According to DFT-r2SCAN, a defect pair of an O monovacancy and an O monovacancy in m-HfO$_2$ (on the O site with 4 Hf neighbours at a mean 2.20 Å and the O site with 4 Hf neighbours at a mean 2.20 Å, net spin 1 μB at charge -1 and 0 μB at charge -2) (remark: the spin is unsure; the host also self-traps holes; such values missed their lab check) has an emission linewidth at 0 K for hole capture by the -2 charge state of 0.42 eV.

According to HISS, an As-for-Al substitution in alpha-Al$_2$O$_3$ (net spin 1 μB at charge +1 and 0 μB at charge 0) (remark: one charge is never the lowest (negative U); such values missed their lab check) has an emission bandwidth at 0 K for electron capture by a center of charge +1 of 0.91 eV and an emission linewidth at 0 K for hole capture by the 0 charge state of 0.77 eV.

According to DFT-HSE06, a vanadium substitutional in diamond (C) (net spin 0 μB at charge +1 and 1 μB at charge 0) (remark: such values missed their lab check) has an emission bandwidth at 0 K for electron capture by a center of charge +1 of 0.19 eV.

According to HISS, a Bi-for-Al substitution in rhombohedral perovskite LaAlO$_3$ (net spin 0 μB at charge +2 and 1 μB at charge +1) (remark: one charge is never the lowest (negative U); such values missed their lab check) has an emission linewidth at 0 K for hole capture by the +1 charge state of 0.70 eV.

At the DFT-HSE06 level, a Si monovacancy in ZrSiO$_4$ in I4$_1$/amd, no. 141 (net spin 1 μB at charge -3 and 0 μB at charge -4) (remark: one charge is never the lowest (negative U); such values missed their lab check) shows an emission bandwidth at 0 K for electron capture by a center of charge -3 of 0.64 eV.

According to DD-r²SCAN, a defect pair of a Ga-for-Al substitution and a N monovacancy in AlN (net spin 1 μB at charge +2 and 0 μB at charge +1) (remark: such values missed their lab check) has an emission bandwidth at 0 K for electron capture by a center of charge +2 of 0.53 eV.

According to DFT-HSE06, a Zr-for-Y substitution in cubic Y$_2$O$_3$ (on the Y site with 6 O neighbours at a mean 2.28 Å, net spin 0 μB at charge +1 and 1 μB at charge 0, in a metastable form at charge +1) (remark: the host also self-traps holes; such values missed their lab check) has an emission linewidth at 0 K for hole capture by the 0 charge state of 0.57 eV.

At the HISS level, interstitial Zr in monoclinic ZrO2 in P21/c (net spin 0 μB at charge +2 and 1 μB at charge +1) (remark: a lower electronic state was found; the host also self-traps holes; such values missed their lab check) shows an emission linewidth at 0 K for hole capture by the +1 charge state of 0.48 eV.

According to HISS, a defect pair of a Be-for-Ga substitution and a N monovacancy in GaN (net spin 0 μB at charge +2 and 1 μB at charge +1) (remark: one charge is never the lowest (negative U); such values missed their lab check) has an emission bandwidth at 0 K for electron capture by a center of charge +2 of 0.42 eV and an emission linewidth at 0 K for hole capture by the +1 charge state of 0.42 eV.

At the HISS level, a defect pair of a Bi substitutional and a Te substitutional in Si (net spin 0 μB at charge +1 and 1 μB at charge 0) (remark: it has rearranged away from the named sites; depends on the cell's size; such values missed their lab check) shows an emission linewidth at 0 K for hole capture by the 0 charge state of 0.07 eV.

According to DFT-HSE06, a Ni-for-Ga substitution in GaP (net spin 3 μB at charge 0 and 2 μB at charge -1) (remark: such values missed their lab check) has an emission bandwidth at 0 K for electron capture by a center of charge 0 of 0.15 eV.

At the DD-r²SCAN level, C on Si's site next to Ti on Si's site in β-Si3N4 in P63/m (net spin 0 μB at charge 0 and 1 μB at charge -1, in a metastable form at charge -1) (remark: such values missed their lab check) shows an emission bandwidth at 0 K for electron capture by a center of charge 0 of 0.60 eV and an emission linewidth at 0 K for hole capture by the -1 charge state of 0.60 eV.

At the DFT-HSE06 level, a defect pair of a C-for-O substitution and a P-for-Si substitution in alpha-quartz SiO$_2$ in P3$_2$21, no. 154 (net spin 1 μB at charge 0 and 0 μB at charge -1) (remark: such values missed their lab check) shows an emission bandwidth at 0 K for electron capture by a center of charge 0 of 0.67 eV and an emission linewidth at 0 K for hole capture by the -1 charge state of 0.68 eV.

At the DFT-HSE06 level, a Cu-for-Ti substitution in rutile TiO$_2$ (net spin 2 μB at charge -1 and 1 μB at charge -2) (remark: depends on the cell's size; such values missed their lab check) shows an emission bandwidth at 0 K for electron capture by a center of charge -1 of 0.43 eV.

At the DD-r²SCAN level, a K-for-Ga substitution in beta-Ga$_2$O$_3$ (on the Ga site with 6 O neighbours at a mean 2.00 Å, net spin 1 μB at charge +1 and 0 μB at charge 0) (remark: the same atoms are lower as another defect; such values missed their lab check) shows an emission bandwidth at 0 K for electron capture by a center of charge +1 of 0.58 eV.

At the DFT-r2SCAN level, an Ag-for-Ge substitution in argutite (GeO$_2$) (net spin 1 μB at charge 0 and 2 μB at charge -1) (remark: such values missed their lab check) shows an emission bandwidth at 0 K for electron capture by a center of charge 0 of 0.61 eV.

At the HISS level, a defect pair of a P-for-Si substitution and a C monovacancy in 4H-SiC (on the hexagonal site of Si and the quasi-cubic site of C, net spin 0 μB at charge +3 and 1 μB at charge +2, in a metastable form at charge +2) (remark: the pair isn't bound at some charges; such values missed their lab check) shows an emission bandwidth at 0 K for electron capture by a center of charge +3 of 0.38 eV.

At the DFT-HSE06 level, a defect pair of a C-for-As substitution and a Ga monovacancy in GaAs (net spin 2 μB at charge -2 and 1 μB at charge -3) (remark: the pair isn't bound at some charges; such values missed their lab check) shows an emission bandwidth at 0 K for electron capture by a center of charge -2 of 0.15 eV and an emission linewidth at 0 K for hole capture by the -3 charge state of 0.08 eV.

According to HISS, a Re-for-Sn substitution in rutile SnO$_2$ in P4$_2$/mnm, no. 136 (net spin 2 μB at charge +1 and 3 μB at charge 0) (remark: such values missed their lab check) has an emission linewidth at 0 K for hole capture by the 0 charge state of 0.55 eV.

According to DFT-HSE06, an As-on-Ga antisite in CuAu-I ordered InGaAs$_2$ in P$\bar{4}$m2, no. 115 (net spin 1 μB at charge +1 and 0 μB at charge 0) (remark: such values missed their lab check) has an emission linewidth at 0 K for hole capture by the 0 charge state of 0.11 eV.

At the DFT-r2SCAN level, a Ti-for-B substitution in c-BAs (net spin 1 μB at charge 0 and 2 μB at charge -1) (remark: such values missed their lab check) shows an emission bandwidth at 0 K for electron capture by a center of charge 0 of 0.07 eV and an emission linewidth at 0 K for hole capture by the -1 charge state of 0.07 eV.

At the DFT-r2SCAN level, a vacancy of O next to interstitial H in HfZrO4 in Pc (on the O site with 2 Hf + 2 Zr neighbours at a mean 2.19 Å, net spin 1 μB at charge 0 and 0 μB at charge -1, in a metastable form at charge 0) (remark: one charge is never the lowest (negative U); one vibration describes it poorly; the host also self-traps holes; such values missed their lab check) shows an emission linewidth at 0 K for hole capture by the -1 charge state of 0.49 eV.

According to HISS, a N-for-Se substitution in 2H-WSe$_2$ in P6$_3$/mmc, no. 194 (net spin 1 μB at charge 0 and 0 μB at charge -1) (remark: such values missed their lab check) has an emission bandwidth at 0 K for electron capture by a center of charge 0 of 0.06 eV and an emission linewidth at 0 K for hole capture by the -1 charge state of 0.06 eV.

At the DFT-r2SCAN level, an Ag-for-Zn substitution in zinc-blende ZnS (net spin 1 μB at charge 0 and 0 μB at charge -1) (remark: such values missed their lab check) shows an emission bandwidth at 0 K for electron capture by a center of charge 0 of 0.17 eV and an emission linewidth at 0 K for hole capture by the -1 charge state of 0.15 eV.

At the DD-r²SCAN level, an Ag-for-In substitution in cubic In$_2$O$_3$ (on the In site with 6 O neighbours at a mean 2.18 Å, net spin 0 μB at charge +2 and 1 μB at charge +1) (remark: a lower electronic state was found; such values missed their lab check) shows an emission bandwidth at 0 K for electron capture by a center of charge +2 of 0.48 eV.

According to DFT-HSE06, a Cl-for-O substitution in cuprite Cu$_2$O (net spin 1 μB at charge 0 and 0 μB at charge -1, in a metastable form at charge -1) (remark: it has rearranged away from the named sites; one charge is never the lowest (negative U); such values missed their lab check) has an emission bandwidth at 0 K for electron capture by a center of charge 0 of 0.16 eV and an emission linewidth at 0 K for hole capture by the -1 charge state of 0.16 eV.

At the DD-r²SCAN level, a Mn-for-B substitution in c-BN (net spin 3 μB at charge +1 and 4 μB at charge 0, in a metastable form at charge +1) (remark: such values missed their lab check) shows an emission linewidth at 0 K for hole capture by the 0 charge state of 0.53 eV.

At the DFT-r2SCAN level, a Pd-for-In substitution in InP (net spin 3 μB at charge 0 and 2 μB at charge -1) (remark: the spin is unsure; such values missed their lab check) shows an emission bandwidth at 0 K for electron capture by a center of charge 0 of 0.12 eV and an emission linewidth at 0 K for hole capture by the -1 charge state of 0.12 eV.

At the HISS level, a Tc-for-Ti substitution in tetragonal SrTiO$_3$ (net spin 2 μB at charge +1 and 3 μB at charge 0) (remark: depends on the cell's size; may include a distortion of the host itself; such values missed their lab check) shows an emission bandwidth at 0 K for electron capture by a center of charge +1 of 0.59 eV and an emission linewidth at 0 K for hole capture by the 0 charge state of 0.58 eV.

According to HISS, Ge on Hf's site in HfSiO4 in I41/amd (net spin 1 μB at charge -1 and 0 μB at charge -2) (remark: one charge is never the lowest (negative U); such values missed their lab check) has an emission bandwidth at 0 K for electron capture by a center of charge -1 of 0.66 eV and an emission linewidth at 0 K for hole capture by the -2 charge state of 0.53 eV.